First-principles data

With r²SCAN, we obtain for alpha-BP3N6 a cV(298 K) of 0.644 J/(g K).